Computed values

Calculations on a cubic Al(111) slab (Fm$\bar{3}$m) (d$_{slab}$ = 9.3 Å) with PBEsol yield a density of states within about 0.2 eV of the Fermi energy of 0.485 states/eV per atom.
With PBE, we obtain for a monoclinic Ni$_{2}$GeSi(100) slab (P2$_{1}$) (d$_{slab}$ = 13.8 Å) a density of states within about 0.2 eV of the Fermi energy of 0.408 states/eV per atom.
With AM05, we obtain for the (110) surface of Au (Im-3m) (11.7 Å film) a density of states within about 0.2 eV of the Fermi energy of 0.316 states/eV per atom.
Calculations on orthorhombic NbTaAsP (Imm2) with PBE yield a density of states within about 0.2 eV of the Fermi energy of 0.155 states/eV per atom, a Fermi velocity averaged over the Fermi surface of 3.266 10⁵ m/s, a Voigt–Reuss–Hill shear modulus of 104.1 GPa and a VRH Young's modulus of 262.4 GPa.
Calculations on a tetragonal IrO$_{2}$(100) slab (P4$_{2}$/mnm) (d$_{slab}$ = 9.1 Å) with r2SCAN+rVV10 yield a density of states within about 0.2 eV of the Fermi energy of 0.696 states/eV per atom.
Calculations on an α-Ti(10$\bar{1}$0) slab (d$_{slab}$ = 5.0 Å) with PBEsol yield a density of states within about 0.2 eV of the Fermi energy of 1.998 states/eV per atom.
With PBE, we obtain for the (001) surface of WMo6 (C2/m) (10.4 Å film) a density of states within about 0.2 eV of the Fermi energy of 0.937 states/eV per atom.
Calculations on the (11-20) surface of SrSi2 (R-3m) (9.7 Å film) with PBEsol yield a density of states within about 0.2 eV of the Fermi energy of 0.496 states/eV per atom.
With PBE+SOC, we obtain for a B1 InP(110) slab (d$_{slab}$ = 3.9 Å) a density of states within about 0.2 eV of the Fermi energy of 0.269 states/eV per atom.
With PBEsol, we obtain for L12 Ni$_{3}$Mn a density of states within about 0.2 eV of the Fermi energy of 1.140 states/eV per atom, a Fermi velocity averaged over the Fermi surface of 2.382 10⁵ m/s, a spin polarisation near the Fermi level of 11.64 % and a largest on-site spin moment of 3.063 μ_B. Measurements on Ni3Mn (Pm-3m) find an ordered moment of 3.18 μB (for Mn, ordered alloy, average Mn moment).
With r2SCAN, we obtain for an orthorhombic Ru$_{2}$ThB$_{2}$(001) slab (Fddd) (d$_{slab}$ = 10.0 Å) a density of states within about 0.2 eV of the Fermi energy of 0.337 states/eV per atom.
Calculations on a tetragonal Ti$_{4}$CN(100) slab (I$\bar{4}$m2) (d$_{slab}$ = 6.2 Å) with PBE yield a density of states within about 0.2 eV of the Fermi energy of 0.730 states/eV per atom.
With PBE, we obtain for a (100) film of TiNiSi2 (about 8 Å thick (on the ordered crystal's own axes), with Hf for the outermost Ti) a density of states within about 0.2 eV of the Fermi energy of 0.373 states/eV per atom.
Calculations on a hexagonal PtMg$_{2}$Si(10$\bar{1}$0) slab (P6$_{3}$/mmc) (d$_{slab}$ = 11.0 Å) with LDA (remark: doubtful) yield a density of states within about 0.2 eV of the Fermi energy of 0.321 states/eV per atom.
With PBE, we obtain for Nb2CN (Pmmn) a density of states within about 0.2 eV of the Fermi energy of 0.411 states/eV per atom.
With r2SCAN, we obtain for fluorite-type CoSi$_{2}$ (Fm$\bar{3}$m) a density of states within about 0.2 eV of the Fermi energy of 0.321 states/eV per atom and a Fermi velocity averaged over the Fermi surface of 7.859 10⁵ m/s.